Relaxed structures from a DFT study of Er on Ga's site in Ga3AlP4 (P-43m)

They can include metastable forms and reference structures, such as a clean host or a free molecule. Learned potentials proposed many of the starting structures, and made any amorphous part.

A periodic cell (Al6ErGa17P24), relaxed in r2SCAN with forces of up to 0.16 eV/Å left:
48
Lattice="-5.4595 -5.4595 5.4595 -5.4595 5.4595 5.4595 -5.4595 0 -10.9189" pbc="T T T"
P -6.945 1.21 -6.699
Ga -8.149 -2.74 -5.479
Al -5.457 -0.051 -5.416
Ga -8.23 2.718 -5.436
P -9.444 -4.235 -4.21
P -6.82 -1.398 -4.054
P -4.081 1.349 -4.097
P -9.571 1.36 -4.074
Er -10.924 -2.692 -2.715
Ga -5.457 -2.727 -2.68
Ga -2.728 -0.016 -2.731
Ga -8.131 0.05 -2.73
Ga -10.918 2.735 -2.728
P -12.264 1.36 -1.382
P -6.782 1.401 -1.363
P -9.549 4.089 -1.363
P -4.089 -1.359 -1.347
P -9.402 -1.212 -1.214
Ga -8.142 -2.733 0.048
Al -10.908 0.05 0.046
Al -5.456 0.001 0.002
Ga -8.189 2.726 -0.003
P -12.259 -1.395 1.341
P -6.824 4.101 1.346
P -6.803 -1.351 1.397
P -9.554 1.406 1.402
P -4.086 1.354 1.356
Ga -10.893 -2.727 2.705
Ga -13.605 -0.052 2.728
Ga -2.772 -0.057 2.729
Ga -8.185 0.017 2.729
Ga -5.457 2.734 2.68
Ga -5.479 -2.732 2.754
P -6.834 -4.112 4.094
P -4.117 -1.398 4.117
P -9.568 -1.349 4.062
P -12.288 1.353 4.103
P -6.818 1.407 4.055
P -4.094 4.065 4.055
Ga -8.231 -2.735 5.409
Al -5.464 0.05 5.412
Al -5.458 5.412 5.418
Al -10.918 0.001 5.456
Ga -8.185 2.726 5.46
P -6.964 -1.219 6.672
P -9.589 1.397 6.82
P -6.824 4.088 6.822
Ga -8.237 0.048 8.186

A periodic cell (Al6ErGa17P24, charge +2), relaxed in r2SCAN with forces of up to 0.13 eV/Å left:
48
Lattice="-5.4595 -5.4595 5.4595 -5.4595 5.4595 5.4595 -5.4595 0 -10.9189" pbc="T T T"
P -6.942 1.167 -6.641
Ga -8.162 -2.739 -5.467
Al -5.428 -0.09 -5.379
Ga -8.202 2.734 -5.42
P -9.451 -4.225 -4.171
P -4.077 1.336 -4.085
P -9.554 1.355 -4.057
P -12.272 4.078 -4.1
P -6.827 -1.428 -4.041
Er -11.187 -2.688 -2.882
Ga -8.165 -0.012 -2.71
Ga -2.721 -0.032 -2.731
Ga -10.915 2.747 -2.719
Ga -5.456 2.671 -2.744
P -4.102 -1.368 -1.368
P -12.262 1.353 -1.38
P -6.812 1.356 -1.355
P -9.538 4.068 -1.353
P -9.515 -1.337 -1.311
Ga -8.188 -2.749 0.013
Al -10.895 0.008 0.018
Al -5.459 -0.019 0
Ga -8.178 2.709 -0.002
P -12.251 -1.394 1.368
P -6.837 -1.359 1.36
P -4.082 1.348 1.362
P -9.556 1.379 1.377
P -6.824 4.078 1.362
Ga -5.514 -2.718 2.723
Ga -13.607 -0.052 2.746
Ga -2.745 -0.059 2.723
Ga -8.188 0.002 2.708
Ga -5.439 2.736 2.686
Ga -10.92 2.688 2.771
P -9.595 -1.337 4.043
P -6.85 1.413 4.042
P -6.815 -4.12 4.087
P -4.111 -1.413 4.093
P -12.297 1.338 4.115
P -4.072 4.058 4.069
Ga -8.247 -2.789 5.37
Al -5.388 0.094 5.362
Al -5.439 5.415 5.433
Al -10.928 -0.006 5.465
Ga -8.185 2.739 5.458
P -7.123 -1.03 6.473
P -9.607 1.424 6.8
Ga -8.268 0.09 8.21

A periodic cell (Al6ErGa17P24, charge -2), relaxed in r2SCAN with forces of up to 0.10 eV/Å left:
48
Lattice="-5.4595 -5.4595 5.4595 -5.4595 5.4595 5.4595 -5.4595 0 -10.9189" pbc="T T T"
P -9.555 -1.395 -6.815
P -6.94 1.199 -6.668
Ga -8.136 -2.767 -5.501
Al -5.445 -0.066 -5.411
Ga -8.233 2.694 -5.434
P -9.453 -4.221 -4.236
P -6.805 -1.426 -4.066
P -9.574 1.344 -4.073
P -4.08 1.345 -4.104
P -12.259 4.077 -4.111
Er -10.93 -2.699 -2.7
Ga -8.131 0.02 -2.73
Ga -2.724 -0.02 -2.74
Ga -10.914 2.707 -2.734
P -4.087 -1.35 -1.356
P -12.252 1.336 -1.395
P -6.775 1.389 -1.372
P -9.554 4.077 -1.368
P -9.388 -1.228 -1.186
Al -10.895 0.046 0.047
Al -5.443 -0.001 -0.003
Ga -8.181 2.728 -0.013
Ga -8.122 -2.741 0.052
P -12.266 -1.389 1.333
P -4.072 1.348 1.348
P -6.817 4.109 1.343
P -6.771 -1.35 1.399
P -9.537 1.397 1.395
Ga -10.899 -2.722 2.685
Ga -2.744 -0.051 2.72
Ga -13.624 -0.037 2.714
Ga -8.176 -0.007 2.72
Ga -5.452 2.729 2.667
Ga -5.453 -2.734 2.751
Ga -10.901 2.716 2.775
P -6.814 1.4 4.043
P -6.817 -4.12 4.079
P -9.58 -1.348 4.051
P -12.282 1.341 4.097
P -4.085 4.048 4.051
Ga -8.225 -2.743 5.385
Al -10.916 -0.005 5.447
Al -5.455 0.046 5.389
Ga -8.171 2.735 5.445
Al -5.45 5.406 5.398
P -6.945 -1.241 6.624
P -9.572 1.387 6.806
Ga -8.216 0.014 8.153

A periodic cell (Al6ErGa17P24, charge -2, atomic moments summing to 0.7 μB), relaxed in r2SCAN with forces of up to 0.13 eV/Å left:
48
Lattice="-5.4595 -5.4595 5.4595 -5.4595 5.4595 5.4595 -5.4595 0 -10.9189" pbc="T T T"
P -9.578 -1.398 -6.793
P -6.982 1.208 -6.67
Ga -8.13 -2.741 -5.494
Al -5.459 -0.043 -5.422
Ga -8.249 2.722 -5.421
P -9.428 -4.207 -4.221
P -6.807 -1.401 -4.063
P -9.584 1.35 -4.063
P -4.083 1.354 -4.099
P -12.278 4.093 -4.094
Er -10.942 -2.708 -2.691
Ga -5.446 -2.735 -2.686
Ga -8.132 0.035 -2.73
Ga -2.73 -0.012 -2.733
Ga -10.919 2.726 -2.727
P -12.253 1.344 -1.394
P -6.776 1.401 -1.367
P -9.557 4.095 -1.366
P -4.092 -1.352 -1.347
P -9.378 -1.227 -1.206
Al -10.893 0.037 0.028
Al -5.452 0.011 0.003
Ga -8.184 2.732 -0.012
Ga -8.122 -2.735 0.061
P -12.26 -1.388 1.33
P -6.823 4.105 1.349
P -6.784 -1.342 1.404
P -9.545 1.401 1.391
P -4.087 1.362 1.357
Ga -10.899 -2.72 2.698
Ga -2.777 -0.058 2.73
Ga -13.611 -0.044 2.718
Ga -8.182 0.018 2.728
Ga -5.462 2.733 2.69
Ga -5.471 -2.73 2.756
P -6.833 -4.111 4.09
P -9.584 -1.34 4.055
P -12.284 1.356 4.102
P -6.819 1.401 4.066
P -4.102 4.072 4.07
Ga -8.242 -2.737 5.389
Al -5.471 0.033 5.429
Al -5.456 5.429 5.431
Al -10.923 0.005 5.454
Ga -8.184 2.732 5.462
P -6.98 -1.238 6.662
P -9.593 1.398 6.817
Ga -8.235 0.035 8.175

A periodic cell (Al6ErGa17P24, charge -1, atomic moments summing to 0.3 μB), relaxed in r2SCAN with forces of up to 0.16 eV/Å left:
48
Lattice="-5.4595 -5.4595 5.4595 -5.4595 5.4595 5.4595 -5.4595 0 -10.9189" pbc="T T T"
P -9.559 -1.397 -6.811
P -6.924 1.214 -6.699
Ga -8.134 -2.751 -5.495
Al -5.444 -0.056 -5.42
Ga -8.223 2.708 -5.448
P -9.444 -4.228 -4.23
P -6.807 -1.411 -4.065
P -9.563 1.352 -4.085
P -12.266 4.084 -4.109
Er -10.918 -2.695 -2.724
Ga -5.445 -2.735 -2.686
Ga -8.128 0.034 -2.738
Ga -2.719 -0.02 -2.741
Ga -10.908 2.719 -2.742
P -4.082 -1.354 -1.356
P -12.252 1.35 -1.395
P -6.775 1.395 -1.375
P -9.548 4.084 -1.375
P -9.399 -1.225 -1.215
Ga -8.129 -2.735 0.04
Al -10.897 0.049 0.041
Al -5.447 -0.001 -0.008
Ga -8.181 2.731 -0.017
P -12.258 -1.393 1.329
P -4.07 1.346 1.343
P -6.815 4.106 1.335
P -9.531 -4.112 1.352
P -6.785 -1.35 1.391
P -9.539 1.405 1.392
Ga -10.891 -2.726 2.686
Ga -5.463 -2.731 2.75
Ga -2.75 -0.052 2.722
Ga -13.61 -0.047 2.713
Ga -8.178 0.005 2.719
Ga -5.448 2.728 2.662
P -6.814 1.407 4.041
P -4.086 4.053 4.042
P -6.821 -4.116 4.084
P -9.569 -1.35 4.051
P -12.283 1.345 4.092
Ga -8.22 -2.736 5.394
Al -10.91 -0.001 5.444
Al -5.455 0.051 5.392
Al -5.449 5.407 5.4
Ga -8.173 2.731 5.45
P -6.945 -1.228 6.647
P -9.577 1.393 6.81
Ga -8.222 0.033 8.167

A periodic cell (Al6ErGa17P24, charge +1, atomic moments summing to 0.6 μB), relaxed in r2SCAN with forces of up to 0.11 eV/Å left:
48
Lattice="-5.4595 -5.4595 5.4595 -5.4595 5.4595 5.4595 -5.4595 0 -10.9189" pbc="T T T"
P -6.931 1.202 -6.694
Ga -8.16 -2.752 -5.47
Al -5.445 -0.066 -5.413
Ga -8.215 2.707 -5.429
P -9.455 -4.231 -4.183
P -6.822 -1.411 -4.062
P -4.087 1.339 -4.091
P -9.564 1.35 -4.066
Er -11.074 -2.643 -2.838
Ga -5.462 2.696 -2.756
Ga -8.148 0.007 -2.722
Ga -2.733 -0.028 -2.734
Ga -10.92 2.725 -2.725
P -4.097 -1.375 -1.362
P -12.267 1.348 -1.377
P -6.804 1.369 -1.358
P -9.551 4.071 -1.362
P -9.456 -1.284 -1.263
Ga -8.169 -2.752 0.032
Al -10.903 0.017 0.033
Al -5.459 -0.017 -0.004
Ga -8.188 2.715 -0.006
P -12.266 -1.397 1.353
P -6.823 -1.361 1.374
P -4.089 1.339 1.364
P -9.554 1.383 1.383
P -6.827 4.087 1.352
Ga -5.504 -2.724 2.739
Ga -13.614 -0.057 2.741
Ga -2.755 -0.067 2.73
Ga -8.193 -0.002 2.713
Ga -5.454 2.731 2.678
Ga -10.92 2.708 2.76
P -9.596 -1.353 4.045
P -6.84 1.402 4.044
P -6.825 -4.126 4.087
P -4.115 -1.411 4.105
P -12.293 1.348 4.101
P -4.089 4.051 4.069
Ga -8.263 -2.787 5.372
Al -5.419 0.076 5.377
Al -5.452 5.407 5.432
Al -10.933 -0.007 5.453
Ga -8.19 2.724 5.458
P -7.108 -1.082 6.521
P -9.61 1.406 6.809
P -6.821 4.071 6.82
Ga -8.275 0.075 8.215

A periodic cell (Al12ErGa35P48), relaxed in r2SCAN:
96
Lattice="5.4595 10.9189 5.4595 5.4595 5.4595 -10.9189 -5.4595 10.9189 -5.4595" pbc="T T T"
Ga -0.001 13.651 -13.648
P 1.367 15.022 -12.287
Ga 2.728 13.65 -10.919
Al -0.012 16.333 -10.876
Ga 2.774 19.115 -10.877
P 3.963 9.689 -9.683
P 1.339 12.307 -9.572
P 4.094 15.016 -9.554
P 1.361 17.745 -9.561
P 6.819 17.742 -9.552
P -1.378 14.992 -9.522
P 4.118 20.483 -9.532
Ga 0.002 8.188 -8.188
Er 5.467 8.162 -8.179
Ga -2.72 10.926 -8.195
Ga 2.687 10.965 -8.194
Ga 0.003 13.649 -8.197
Ga 5.458 13.644 -8.191
Ga 2.727 16.379 -8.19
Ga 5.459 19.107 -8.188
Ga 2.727 21.84 -8.184
P -1.326 12.279 -6.852
P 1.366 9.559 -6.825
P 4.094 12.283 -6.82
P 1.364 15.01 -6.833
P 6.821 15.014 -6.83
P 4.099 17.739 -6.829
P 1.363 20.469 -6.826
P 6.802 20.477 -6.847
P 4.093 23.207 -6.822
P 3.939 6.676 -6.672
P 6.966 9.707 -6.688
Ga 2.725 2.726 -5.452
Ga -2.725 8.188 -5.464
Al 0.003 10.917 -5.459
Ga -2.678 13.646 -5.512
Ga 2.728 13.65 -5.46
Ga 8.19 13.651 -5.46
Al 0.005 16.371 -5.469
Al 5.454 16.369 -5.46
Ga 2.735 19.104 -5.465
Ga 8.149 19.11 -5.499
Al 5.453 21.833 -5.464
Al -0.01 5.461 -5.449
Ga 2.677 8.185 -5.408
Al 5.469 10.961 -5.415
P -3.948 12.14 -4.253
P 1.331 6.82 -4.061
P -1.334 9.53 -4.103
P 4.089 9.558 -4.098
P 1.363 12.284 -4.097
P 6.822 12.319 -4.062
P -1.364 15.019 -4.1
P 4.09 15.011 -4.09
P 9.549 15.021 -4.093
P 1.367 17.735 -4.114
P 6.816 17.74 -4.103
P 4.096 20.469 -4.097
Ga 0.023 19.109 -2.754
Ga -0.001 2.73 -2.728
Ga -2.731 5.46 -2.731
Ga 2.725 5.461 -2.726
Ga -0.006 8.189 -2.722
Ga 5.457 8.188 -2.734
Ga -2.681 10.879 -2.737
Ga 2.724 10.917 -2.726
Ga -0.003 13.646 -2.733
Ga 5.436 13.646 -2.706
Ga 8.131 16.332 -2.723
Ga -2.678 16.431 -2.727
Ga 2.728 16.38 -2.732
P 1.363 4.096 -1.363
P -1.375 6.848 -1.381
P 4.098 6.823 -1.366
P 1.36 9.554 -1.367
P -1.361 12.282 -1.36
P 4.082 12.275 -1.356
P 1.364 15.011 -1.372
P 4.097 17.741 -1.368
P -1.324 17.777 -1.363
P 1.381 20.453 -1.405
P 6.785 14.991 -1.346
Al -0.01 5.495 -0.036
Ga 2.73 8.189 -0.005
Al 0.004 10.915 0.002
Al 5.459 10.914 -0.002
Ga 2.722 13.645 0.002
Al 0.01 16.377 -0.001
Al 0.009 21.789 -0.048
P 1.366 6.825 1.358
P 4.096 9.552 1.359
P 6.816 12.281 1.365
P 4.087 15.01 1.366
P 1.365 17.749 1.361
Ga 2.733 10.916 2.727
P 4.095 12.282 4.095

A periodic cell (Al12ErGa35P48, charge -1, atomic moments summing to 0.3 μB), relaxed in r2SCAN:
96
Lattice="5.4595 10.9189 5.4595 5.4595 5.4595 -10.9189 -5.4595 10.9189 -5.4595" pbc="T T T"
Ga 0 13.649 -13.649
P 1.367 15.016 -12.286
Ga 2.728 13.642 -10.92
Al -0.012 16.331 -10.892
Ga 2.776 19.11 -10.881
P 3.951 9.705 -9.703
P 1.334 12.309 -9.567
P 4.095 15.013 -9.556
P 1.358 17.744 -9.568
P 6.817 17.738 -9.553
P -1.374 14.998 -9.531
P 4.12 20.482 -9.534
Er 5.468 8.215 -8.186
Ga -2.716 10.921 -8.197
Ga 2.683 10.956 -8.192
Ga 5.458 13.638 -8.191
Ga -0.002 13.652 -8.197
Ga 2.726 16.376 -8.196
Ga 5.459 19.103 -8.189
Ga 2.729 21.839 -8.185
P -1.323 12.277 -6.851
P 1.366 9.55 -6.822
P 4.094 12.282 -6.821
P 1.365 15.011 -6.834
P 6.822 15.01 -6.829
P 4.1 17.736 -6.831
P 1.362 20.467 -6.827
P 6.799 20.475 -6.847
P 4.097 23.209 -6.822
P 3.966 6.683 -6.703
P 6.978 9.722 -6.676
Al 0.008 10.909 -5.465
Ga -2.684 13.625 -5.498
Ga 2.73 13.645 -5.462
Ga 8.194 13.642 -5.46
Al 0.003 16.365 -5.472
Al 5.454 16.364 -5.46
Ga 2.737 19.099 -5.467
Ga 8.149 19.104 -5.499
Al 5.454 21.831 -5.463
Ga 2.69 8.163 -5.422
Al 5.464 10.953 -5.416
P -3.967 12.14 -4.225
P 1.336 6.812 -4.063
P -1.325 9.528 -4.111
P 4.09 9.551 -4.106
P 1.364 12.282 -4.1
P 6.815 12.318 -4.063
P -1.359 15.014 -4.106
P 4.092 15.008 -4.091
P 9.552 15.014 -4.098
P 1.364 17.734 -4.115
P 6.819 17.732 -4.102
P 4.1 20.465 -4.1
Ga 0.025 19.11 -2.753
Ga 2.727 5.448 -2.721
Ga -0.001 8.182 -2.73
Ga 5.455 8.185 -2.736
Ga -2.683 10.866 -2.739
Ga 2.726 10.905 -2.731
Ga -0.003 13.64 -2.734
Ga 5.434 13.641 -2.702
Ga 8.143 16.321 -2.719
Ga -2.668 16.424 -2.73
Ga 2.73 16.377 -2.733
Ga 5.466 19.099 -2.731
P 1.364 4.087 -1.356
P 4.099 6.824 -1.367
P -1.37 6.852 -1.386
P 1.357 9.55 -1.367
P -1.359 12.278 -1.362
P 4.081 12.27 -1.359
P 1.364 15.009 -1.373
P 4.099 17.741 -1.368
P -1.316 17.778 -1.367
P 1.381 20.459 -1.402
P 6.778 14.99 -1.343
Al -0.008 5.491 -0.043
Ga 2.73 8.184 -0.005
Al 0.002 10.908 -0.001
Al 5.458 10.91 -0.004
Ga 2.724 13.638 0.001
Ga 8.186 13.644 0.005
Al 0.011 16.373 -0.004
Al 5.447 16.376 0.013
Ga 2.736 19.105 -0.007
Al 0.01 21.789 -0.035
P 1.366 6.822 1.356
P 4.098 9.55 1.356
P 6.816 12.28 1.363
P 4.087 15.006 1.365
P 1.364 17.75 1.36
Ga 2.737 10.912 2.729
Ga 5.458 13.644 2.734
Ga 2.729 16.375 2.729
P 4.099 12.28 4.099

A periodic cell (Al6ErGa17P24, charge -1, net moment 1 μB), relaxed in HSE06 with forces of up to 0.20 eV/Å left:
48
Lattice="-5.4595 -5.4595 5.4595 -5.4595 5.4595 5.4595 -5.4595 0 -10.9189" pbc="T T T"
P -9.561 -1.397 -6.811
P -6.949 1.19 -6.678
Ga -8.132 -2.754 -5.499
Al -5.442 -0.059 -5.417
Ga -8.227 2.706 -5.441
P -9.424 -4.25 -4.249
P -6.809 -1.407 -4.067
P -9.566 1.35 -4.083
P -4.072 1.347 -4.106
P -12.264 4.082 -4.11
Er -10.918 -2.702 -2.725
Ga -5.447 -2.734 -2.694
Ga -8.123 0.041 -2.733
Ga -2.719 -0.022 -2.742
Ga -10.908 2.717 -2.74
P -4.087 -1.356 -1.36
P -12.251 1.348 -1.396
P -6.771 1.395 -1.371
P -9.547 4.084 -1.374
P -9.379 -1.207 -1.193
Ga -8.123 -2.736 0.046
Al -5.444 -0.001 -0.007
Al -10.895 0.055 0.045
Ga -8.179 2.732 -0.016
P -12.252 -1.393 1.328
P -4.075 1.35 1.342
P -6.812 4.103 1.338
P -6.781 -1.348 1.392
P -9.536 1.405 1.393
Ga -10.892 -2.727 2.687
Ga -5.461 -2.731 2.748
Ga -2.758 -0.057 2.716
Ga -13.602 -0.05 2.715
Ga -8.176 0.005 2.719
Ga -5.447 2.73 2.67
P -9.574 -1.347 4.048
P -6.814 1.407 4.044
P -4.083 4.057 4.045
P -6.822 -4.115 4.081
P -12.278 1.347 4.094
Ga -8.227 -2.736 5.387
Al -10.913 -0.002 5.446
Al -5.456 0.054 5.389
Ga -8.174 2.735 5.448
Al -5.452 5.405 5.396
P -6.965 -1.212 6.627
P -9.58 1.396 6.805
Ga -8.228 0.04 8.163

A periodic cell (Al6ErGa17P24, charge +1, net moment 1 μB), relaxed in HSE06:
48
Lattice="-5.4595 -5.4595 5.4595 -5.4595 5.4595 5.4595 -5.4595 0 -10.9189" pbc="T T T"
P -6.922 1.214 -6.707
Ga -8.152 -2.756 -5.468
Al -5.451 -0.064 -5.416
Ga -8.213 2.704 -5.428
P -9.46 -4.225 -4.183
P -6.821 -1.409 -4.058
P -4.083 1.333 -4.098
P -9.563 1.35 -4.061
P -12.276 4.081 -4.095
Er -11.074 -2.62 -2.856
Ga -5.444 2.696 -2.755
Ga -5.467 -2.749 -2.686
Ga -8.147 0.007 -2.716
Ga -2.733 -0.033 -2.736
Ga -10.918 2.729 -2.724
P -4.1 -1.369 -1.356
P -12.257 1.346 -1.377
P -6.795 1.374 -1.365
P -9.553 4.077 -1.36
P -9.461 -1.288 -1.263
Ga -8.168 -2.753 0.029
Al -10.9 0.016 0.036
Al -5.468 -0.019 -0.004
Ga -8.194 2.708 -0.013
P -6.835 4.078 1.348
P -12.257 -1.402 1.355
P -6.82 -1.369 1.378
P -4.096 1.331 1.361
P -9.565 1.391 1.389
Ga -5.498 -2.733 2.741
Ga -13.617 -0.06 2.734
Ga -2.757 -0.063 2.733
Ga -8.19 0.006 2.706
Ga -5.46 2.723 2.676
P -9.585 -1.34 4.049
P -6.824 -4.132 4.087
P -4.11 -1.42 4.106
P -12.297 1.336 4.104
P -6.845 1.4 4.057
P -4.099 4.041 4.072
Ga -8.267 -2.797 5.371
Al -5.407 0.078 5.373
Al -5.451 5.409 5.433
Al -10.936 -0.012 5.459
Ga -8.189 2.737 5.464
P -7.128 -1.062 6.502
P -9.604 1.4 6.803
Ga -8.281 0.074 8.228

A periodic cell (Al6ErGa17P24), relaxed in DD-RSH-CAM with forces of up to 0.16 eV/Å left:
48
Lattice="-5.4595 -5.4595 5.4595 -5.4595 5.4595 5.4595 -5.4595 0 -10.9189" pbc="T T T"
P -6.958 1.187 -6.677
Ga -8.146 -2.74 -5.484
Al -5.459 -0.058 -5.409
Ga -8.233 2.717 -5.432
P -9.427 -4.261 -4.233
P -6.82 -1.397 -4.052
P -4.086 1.344 -4.101
P -9.578 1.355 -4.078
Er -10.923 -2.697 -2.718
Ga -5.456 -2.727 -2.679
Ga -2.728 -0.015 -2.731
Ga -8.131 0.054 -2.726
Ga -10.918 2.732 -2.728
P -12.258 1.355 -1.379
P -6.774 1.398 -1.359
P -9.555 4.092 -1.359
P -4.093 -1.354 -1.343
P -9.39 -1.194 -1.19
Al -5.454 0.003 0.004
Ga -8.186 2.728 -0.005
Ga -8.137 -2.733 0.056
Al -10.903 0.058 0.053
P -12.251 -1.391 1.335
P -6.821 4.105 1.342
P -6.795 -1.345 1.395
P -9.552 1.408 1.403
P -4.087 1.352 1.352
Ga -10.893 -2.727 2.703
Ga -13.601 -0.058 2.729
Ga -2.776 -0.062 2.728
Ga -8.185 0.015 2.73
Ga -5.456 2.735 2.679
Ga -5.479 -2.731 2.754
P -6.829 -4.116 4.098
P -4.124 -1.393 4.123
P -9.577 -1.343 4.064
P -12.286 1.351 4.107
P -6.818 1.409 4.055
P -4.094 4.066 4.055
Ga -8.235 -2.733 5.401
Al -5.469 0.057 5.407
Al -5.457 5.405 5.411
Al -10.921 0.003 5.456
Ga -8.186 2.728 5.461
P -6.978 -1.199 6.65
P -9.596 1.396 6.817
P -6.819 4.091 6.818
Ga -8.24 0.052 8.182

A periodic cell (Al6ErGa17P24, charge -1, net moment 1 μB), relaxed in DD-RSH-CAM with forces of up to 0.17 eV/Å left:
48
Lattice="-5.4595 -5.4595 5.4595 -5.4595 5.4595 5.4595 -5.4595 0 -10.9189" pbc="T T T"
P -9.563 -1.393 -6.808
P -6.942 1.186 -6.674
Ga -8.133 -2.754 -5.498
Al -5.441 -0.061 -5.414
Ga -8.226 2.706 -5.442
P -9.433 -4.252 -4.252
P -6.808 -1.407 -4.068
P -9.569 1.347 -4.087
P -4.074 1.344 -4.108
P -12.261 4.086 -4.112
Er -10.918 -2.701 -2.723
Ga -5.447 -2.733 -2.69
Ga -8.125 0.04 -2.735
Ga -2.719 -0.023 -2.741
Ga -10.908 2.717 -2.74
P -4.088 -1.354 -1.355
P -12.248 1.345 -1.393
P -6.769 1.392 -1.368
P -9.55 4.088 -1.372
P -9.386 -1.202 -1.189
Ga -8.125 -2.736 0.044
Al -5.445 -0.002 -0.007
Al -10.896 0.058 0.048
Ga -8.181 2.731 -0.018
P -12.252 -1.389 1.325
P -4.075 1.347 1.339
P -6.811 4.105 1.333
P -6.779 -1.347 1.388
P -9.538 1.405 1.393
Ga -10.893 -2.727 2.687
Ga -5.46 -2.73 2.748
Ga -2.755 -0.056 2.716
Ga -13.605 -0.048 2.714
Ga -8.176 0.003 2.72
Ga -5.447 2.731 2.666
P -6.812 1.407 4.043
P -4.084 4.057 4.045
P -6.819 -4.117 4.083
P -9.576 -1.346 4.052
P -12.277 1.344 4.096
Ga -8.224 -2.736 5.388
Al -10.912 -0.003 5.445
Al -5.456 0.057 5.386
Ga -8.173 2.734 5.449
Al -5.452 5.403 5.393
P -6.958 -1.208 6.624
P -9.581 1.393 6.802
Ga -8.225 0.039 8.163

A periodic cell (Al6ErGa17P24, charge +2), relaxed in DD-RSH-CAM with forces of up to 0.11 eV/Å left:
48
Lattice="-5.4595 -5.4595 5.4595 -5.4595 5.4595 5.4595 -5.4595 0 -10.9189" pbc="T T T"
P -6.936 1.161 -6.64
Ga -8.157 -2.746 -5.465
Al -10.887 5.42 -5.49
Al -5.432 -0.093 -5.373
Ga -8.193 2.736 -5.414
P -9.464 -4.215 -4.164
P -9.554 1.349 -4.059
P -4.077 1.332 -4.093
P -12.252 4.093 -4.105
P -6.825 -1.43 -4.037
Er -11.204 -2.673 -2.894
Ga -8.164 -0.015 -2.704
Ga -2.723 -0.035 -2.731
Ga -10.913 2.746 -2.719
Ga -5.439 2.672 -2.736
P -4.103 -1.362 -1.356
P -12.245 1.338 -1.371
P -6.803 1.356 -1.353
P -9.551 4.08 -1.352
P -9.532 -1.345 -1.326
Ga -8.197 -2.743 0.007
Al -10.878 0.004 0.021
Al -5.463 -0.021 0.001
Ga -8.186 2.71 -0.012
P -12.23 -1.388 1.373
P -6.827 -1.369 1.355
P -4.086 1.337 1.357
P -9.563 1.387 1.38
P -6.831 4.075 1.356
Ga -5.503 -2.723 2.725
Ga -13.613 -0.052 2.743
Ga -2.745 -0.063 2.719
Ga -8.179 0.005 2.696
Ga -5.447 2.727 2.678
Ga -10.92 2.691 2.785
P -6.805 -4.131 4.087
P -4.109 -1.412 4.104
P -9.585 -1.315 4.052
P -12.304 1.335 4.12
P -6.857 1.414 4.05
P -4.08 4.043 4.071
Ga -8.245 -2.801 5.368
Al -5.387 0.102 5.355
Al -10.941 -0.01 5.466
Ga -8.181 2.748 5.469
P -7.145 -0.999 6.448
P -9.613 1.412 6.785
Ga -8.278 0.093 8.222

A periodic cell (Al6ErGa17P24, charge -2), relaxed in DD-RSH-CAM:
48
Lattice="-5.4595 -5.4595 5.4595 -5.4595 5.4595 5.4595 -5.4595 0 -10.9189" pbc="T T T"
P -9.55 -1.396 -6.805
P -6.934 1.189 -6.659
Ga -8.132 -2.772 -5.496
Al -5.438 -0.066 -5.403
Ga -8.234 2.693 -5.439
P -9.467 -4.226 -4.247
P -6.804 -1.424 -4.064
P -9.574 1.335 -4.081
P -4.073 1.345 -4.105
P -12.253 4.087 -4.105
Er -10.928 -2.703 -2.693
Ga -8.133 0.02 -2.731
Ga -2.72 -0.03 -2.741
Ga -10.91 2.701 -2.736
P -12.245 1.331 -1.392
P -6.778 1.385 -1.369
P -9.559 4.088 -1.374
P -4.088 -1.351 -1.347
P -9.399 -1.215 -1.18
Ga -8.127 -2.741 0.041
Al -5.45 -0.007 -0.004
Ga -8.188 2.734 -0.021
Al -10.897 0.057 0.06
P -12.268 -1.388 1.326
P -4.071 1.34 1.336
P -6.813 4.106 1.331
P -6.778 -1.354 1.394
P -9.534 1.406 1.4
Ga -10.904 -2.726 2.681
Ga -13.629 -0.032 2.706
Ga -8.176 -0.007 2.723
Ga -2.746 -0.048 2.721
Ga -5.449 2.726 2.66
Ga -5.454 -2.729 2.756
Ga -10.906 2.718 2.781
P -6.817 1.409 4.044
P -4.087 4.045 4.045
P -6.82 -4.12 4.083
P -9.582 -1.353 4.052
P -12.282 1.33 4.099
Ga -8.219 -2.737 5.39
Al -10.908 -0.008 5.447
Al -5.453 0.053 5.378
Al -5.455 5.401 5.389
Ga -8.168 2.74 5.455
P -6.93 -1.232 6.623
P -9.574 1.386 6.809
Ga -8.213 0.015 8.157

A periodic cell (Al6ErGa17P24, charge +1, net moment 1 μB), relaxed in DD-RSH-CAM:
48
Lattice="-5.4595 -5.4595 5.4595 -5.4595 5.4595 5.4595 -5.4595 0 -10.9189" pbc="T T T"
P -6.912 1.212 -6.704
Ga -8.152 -2.757 -5.466
Al -5.45 -0.066 -5.413
Ga -8.21 2.703 -5.428
P -9.47 -4.225 -4.181
P -6.818 -1.409 -4.058
P -9.565 1.346 -4.064
P -4.085 1.329 -4.101
P -12.272 4.084 -4.098
Er -11.087 -2.615 -2.862
Ga -5.443 2.696 -2.754
Ga -5.466 -2.749 -2.683
Ga -8.148 0.004 -2.715
Ga -2.733 -0.033 -2.735
Ga -10.918 2.729 -2.724
P -4.102 -1.366 -1.352
P -12.254 1.342 -1.373
P -6.793 1.37 -1.361
P -9.556 4.079 -1.358
P -9.472 -1.29 -1.266
Ga -8.17 -2.753 0.027
Al -10.899 0.016 0.037
Al -5.467 -0.018 -0.003
Ga -8.194 2.708 -0.013
P -6.833 4.082 1.344
P -12.253 -1.398 1.352
P -6.818 -1.366 1.373
P -4.096 1.327 1.36
P -9.567 1.39 1.388
Ga -5.498 -2.732 2.741
Ga -13.619 -0.059 2.734
Ga -2.754 -0.064 2.734
Ga -8.189 0.006 2.706
Ga -5.46 2.724 2.674
P -6.819 -4.136 4.09
P -4.112 -1.418 4.109
P -9.587 -1.337 4.052
P -12.295 1.333 4.107
P -6.841 1.399 4.058
P -4.1 4.04 4.075
Ga -8.266 -2.8 5.37
Al -5.405 0.081 5.37
Al -5.449 5.407 5.432
Al -10.936 -0.011 5.459
Ga -8.188 2.737 5.464
P -7.127 -1.054 6.494
P -9.606 1.398 6.8
Ga -8.282 0.074 8.23
